Task: estimate the HSE06 (partly with r²SCAN force constants) + T-matrix and Boltzmann transport result for F on As's site in zinc-blende InAs [F-43m] (neutral, F relaxed off the site, like an interstitial beside a vacancy, 1e20 defects/cm³) (remark: the same calculation in r2SCAN missed its lab check; rough, as a distortion around the defect is nearly unstable).
Answer: phononic thermal conductivity k$_{ph}$ at 200 K 13.6 W/(m·K), phononic thermal conductivity k$_{ph}$ at 400 K 8.34 W/(m·K) and phononic thermal conductivity k$_{ph}$ at 600 K 6.11 W/(m·K)

Task: estimate the RPBE on r²SCAN geometries result for Cu in solid solution in Ta$_{4}$N$_{3}$ [I4/mmm] (ordered alloy, rich limits from the elemental phases or the onset of spontaneous vacancy formation, competing phases neglected) (remark: not checked against measurements; this route is in doubt).
Answer: activation energy for interstitial diffusion at equilibrium under Ta-rich conditions, referenced to the most stable site 6.18 eV and activation energy for interstitial diffusion at equilibrium under N-rich conditions, referenced to the most stable site 6.27 eV

Q: What does harmonic transition-state theory on optB88-vdW//rev-vdW-DF2 give for Si$_{2}$H$_{6}$* → SiH$_{3}$SiH$_{2}$* + H* on Mo(110) already carrying 5.3 × 10¹⁴ Cl adatoms/cm² (A = 1.12 nm²) (remark: the same calculation in rev-vdW-DF2 missed its lab check on clean surfaces' barriers; the layer rearranges into a higher form than its reference, and a lower one may exist; an adsorbate has partly split; an adsorbed state may be short-lived)?
A: The log10(k$_{rev}$/s⁻¹) at 300 °C, per site at unit coverages is 13.1.

Q: What does r²SCAN+rVV10 give for one K atom on free-standing monolayer 1T-ZrS2 with one S vacancy in the upper face (at the transition state for passing through)?
A: The signed height from the midplane of the layer, positive above is -0.83 Å, the net Bader charge of K is 0.79 e, the closest K–S distance is 2.80 Å, the closest K–Zr distance is 3.60 Å and the sheet deformation energy is 3.94 eV.

Task: estimate the PBEsol ΔSCF on r²SCAN+rVV10 geometries result for an N atom (in C8H20MoN3; bonded to C and Mo; accepting an H bond from O; one of 2 alike) of the adsorbed product of the step O-Mo(NtBu)2(NMe2)* + NH3 → O-Mo(NtBu)2(NH2)* + HNMe2 (earlier: Mo(NtBu)2(NMe2)2 binds at O-H and loses NMe2 as HNMe2) on (101) face of alpha-cristobalite SiO$_{2}$ carrying 4.9 hydroxyls per square nanometre as single silanols (adsorbate coverage of 0.61 per nm²) (remark: not checked against measurements; the product may have lower forms).
Answer: core-level N 1s binding-energy shift (relative to N bonded to C and Mo in gaseous Mo(NtBu)2(NMe2)2) 0.85 eV

Task: estimate the ωB97X-D3(BJ) result for gaseous GeBr3⁻ (singlet, anion of: tribromogermyl radical).
Answer: ω$_{harm}$ (mode 1 of 6, numbered by increasing wavenumber) 78 cm⁻¹, ω$_{harm}$ (mode 2 of 6, numbered by increasing wavenumber) 79 cm⁻¹, ω$_{harm}$ (mode 3 of 6, numbered by increasing wavenumber) 106 cm⁻¹, ω$_{harm}$ (mode 4 of 6, numbered by increasing wavenumber) 233 cm⁻¹, ω$_{harm}$ (mode 5 of 6, numbered by increasing wavenumber) 233 cm⁻¹ and ω$_{harm}$ (mode 6 of 6, numbered by increasing wavenumber) 259 cm⁻¹

Q: What does DD-PBE0 on HSE06 geometries give for the B-B pair ($\mathrm{B_{Si}}$–$\mathrm{B_{Si}}$) in 4H-silicon carbide (4H polytype, charge -1, spin 1/2, on the hexagonal site of Si and the hexagonal site of Si, about C1 symmetry, nucleus: C with 1 B at 1.79 Å and 3 Si at 1.88 to 1.89 Å, 2.72 Å from the atom with the most spin)?
A: The isotropic ¹³C hyperfine coupling constant is 40.4 MHz, the dipolar ¹³C hyperfine coupling constant T (A∥ = a$_{iso}$ + 2T) is 8.08 MHz and the spin density integrated over the atom's Voronoi cell is 0.078 electrons.

Task: estimate the CCSD(T)//ωB97X-D3(BJ) result for the gas-phase dissociative ionization e⁻ + ZrCl2(OEt) → ZrCl(OEt)⁺ + Cl + 2 e⁻ (remark: not checked against measurements).
Answer: thermochemical threshold at 0 K 11.78 eV

Q: What does r²SCAN+rVV10 give for octafluorocyclobutane adsorbed on bare CoSi2(111), ending in a Si-Co-Si trilayer (coverage 0.91 per nm², intact) (remark: not checked against measurements)?
A: The adsorption energy (negative if bound) is -0.33 eV.

Q: What does rev-vdW-DF2//r²SCAN+rVV10 give for the removal of one surface atom as AlI3(g) on initially bare NiAl(110), after adsorbing 4.3 I per nm² (0.92 nm² cell) (remark: not checked against measurements; an upper bound)?
A: The E$_{rem}$, lowest value among the sites found, any ligands sourced from the surface is 4.48 eV.

Task: estimate the LAK on r²SCAN geometries result for a hydroxyl's O at interstitial H (charge +1) in amorphous phase of In-Ga-Zn-O with 3:2:1 cation stoichiometry (remark: such values missed their lab check; a learned potential made the glass; some sites include a lasting rearrangement of the glass).
Answer: absolute value of C_Q(¹⁷O), averaged over 8 sites 5.85 MHz, lowest absolute value of C_Q(¹⁷O) across 8 sites 5.06 MHz, maximum absolute nuclear quadrupole coupling constant C_Q of oxygen-17 among 8 sites 6.81 MHz and ¹⁷O NQCC (C_Q) magnitude scatter (1σ, N = 8 sites) 0.69 MHz

Q: What does B2GP-PLYP-D3(BJ)//ωB97X-D3(BJ) give for the gas-phase dissociative electron attachment e⁻ + TiCl3Br → TiCl3⁻ + Br (remark: not checked against measurements)?
A: The thermochemical threshold at 0 K is 1.42 eV.

Task: estimate the LC-ωPBE-D3(BJ)/SMD//B3LYP-D4 result for the aqueous cleavage of the In-O bond of In(OH)2(H2O)-OGa(OH)2(H2O) (a cluster model of an oxide of In, Ga, Zn or Sn, such as IGZO or ITO) by oxalic acid (3 added explicit waters, c(etchant) = 1 mol/L, via initial addition of the new group to the metal) (remark: this method missed its lab check; includes the metal's uptake of water; the metal may hold too few waters; forms with a further bridge, which can be much lower, were left out).
Answer: reactant-complex free energy at 25 °C, referenced to the free reactants -15.3 kJ/mol, relative Gibbs energy of TS1 (In-O formation, 25 °C, separated reactants taken as zero) 9.8 kJ/mol, relative Gibbs energy of intermediate 1 (bond intact, new group other than H2O on the metal center, 25 °C, separated reactants = 0) -48.5 kJ/mol, free energy of intermediate 2, with the bond unbroken and a new non-aqua ligand on the metal centre, relative to the isolated reactants at 25 °C -109.9 kJ/mol, Gibbs free energy of TS3 (In-O bond cleavage) relative to the separated reactants at 25 °C -39.5 kJ/mol and free energy of the product complex with respect to the isolated reactants at 25 °C -77.5 kJ/mol

Q: What does r²SCAN-D4//ωB97X-D3(BJ) give for the gas-phase EI fragmentation RuH(CO)$_{2}$ + e⁻ → [Ru(CO)$_{2}$]⁺ + H + 2e⁻ (remark: not checked against measurements)?
A: The thermochemical threshold at 0 K is 10.26 eV.

Q: What does B3LYP-D4/C-PCM give for the first intermediate of W–O bond scission in WO$_{2}$(OH)-OWO$_{2}$OH (WO$_{3}$ cluster model) by HCl in water (3 further explicit waters, etchant at 1 mol/L, its parts already together, a path on which the metal first binds the new group; at this point: with the bond whole and a new group other than water on the metal)?
A: The W–O distance to the leaving group is 1.959 Å, the W-Cl bond length (entering group) is 2.398 Å and the angle subtended at the central atom by the added group and the leaving group is 156 degrees.

Q: What does r²SCAN+rVV10//rev-vdW-DF2 give for CH$_{3}$NH* → CH$_{3}$N* + H* on the Si-terminated C54-TiSi$_{2}$(111) surface (remark: not checked against measurements)?
A: The reaction energy E$_{rxn}$, non-interacting separate adsorbates is 0.01 eV.

Task: estimate the ωB97M-V/SMD//B3LYP-D4 result for HF$_{2}$⁻-induced splitting of InF$_{2}$(H$_{2}$O)-OIn(OH)$_{2}$(H$_{2}$O) (In$_{2}$O$_{3}$ model cluster) at its In–O bond under aqueous conditions (3 added explicit waters, c(etchant) = 1 mol/L, via initial addition of the new group to the metal) (remark: this method missed its lab check; the change with temperature is unreliable; the metal has fewer neighbors than in many solids, so may react far more easily than its film; the metal may hold too few waters; ωB97M-V's barriers on metals are below measured ones; forms with a further bridge, which can be much lower, were left out).
Answer: activation free energy at 80 °C (largest rise from the reactants or any earlier minimum) 52.0 kJ/mol and log10 of the Eyring rate constant per bond (s⁻¹) at 80 °C and 1 M etchant 5.2

Task: estimate the r²SCAN result for amorphous In-Ga-Zn oxide (In:Ga:Zn = 1:3:2) (remark: a learned potential made the glass).
Answer: average coordination number of oxygen 3.31

Task: estimate the DD-PBE0 on HSE06 geometries result for the H-C pair ($\mathrm{H_{i}}$–$\mathrm{C_{N}}$) in beta-silicon nitride (charge -1, spin 1/2, on the N site with 3 Si at a mean 1.74 Å, about Cs symmetry, nucleus: Si with 4 N at 1.70 to 1.73 Å, 3.12 Å from the atom with the most spin) (remark: this charge is never the stable one).
Answer: spin density integrated over the atom's Voronoi cell 0.031 electrons

Task: estimate the ωB97X-D3(BJ) result for gaseous SiF3Br⁻ (doublet, anion of: bromotrifluorosilane).
Answer: ZPE correction 0.235 eV, min. harmonic vib. freq. 126 cm⁻¹ and maximum harmonic wavenumber ν̃_max 831 cm⁻¹

Q: What does r²SCAN give for (La, Ta)-codoped t-HfO$_{2}$ (P42/nmc) with dopants on 12.5% and 12.5% of cation sites, respectively (0 GPa, Hf$_{24}$La$_{4}$Ta$_{4}$O$_{64}$ quasirandom supercell, single configuration) (remark: not checked against measurements; the tetragonal cell is distorted, and is tetragonal only on average)?
A: The theoretical band gap (counting any defect levels) is 4.19 eV.

Task: estimate the LAK on r²SCAN geometries result for an O atom (bonded to 1 In, 1 Ga and 1 Zn; 3.39 Å from the defect) at an O vacancy (charge 0; the missing O was bonded to 2 In, 1 Ga and 1 Zn; nearest metals Ga at 1.6 Å, Zn at 1.7 Å, In at 2.5 Å, In at 3.2 Å and Ga at 3.8 Å) in amorphous InGaZnO4 of low density (5.24 g/cm³) (remark: such values missed their lab check; a learned potential made the glass).
Answer: nuclear quadrupole coupling constant C_Q of ¹⁷O 4.82 MHz

Task: estimate the r²SCAN result for wurtzite GaN co-doped with Zn (16.7% of cation sites) and Zr (16.7% of cation sites) (no applied stress, one quasirandom Ga$_{32}$Zn$_{8}$Zr$_{8}$N$_{48}$ supercell, single-domain homogeneous reversal by way of the h-BN-type structure) (remark: not checked against measurements).
Answer: energy barrier to polarisation reversal, ΔE$_{b}$ 286.5 meV per formula unit, reaction energy of polarization switching, E$_{final}$ − E$_{initial}$, without dopant rearrangement -3.8 meV per formula unit and half the switched polarization along c 121.0 μC cm⁻²

Task: estimate the HSE result for interstitial O next to interstitial O in β-Ga2O3 [C2/m] (charge -1, spin 1/2, about Ci symmetry, nucleus: Ga with 6 O at 1.93 to 2.13 Å, 2.6 Å from the atom with the most spin, mean of 2 alike) (remark: this charge is never the stable one).
Answer: nuclear quadrupole coupling constant (NQCC) of gallium-69 14.7 MHz, η$_{EFG}$ 0.68, spin density integrated over the atom's Voronoi cell -0.002 electrons and local p-channel spin population (PAW-sphere projection) -0.001 electrons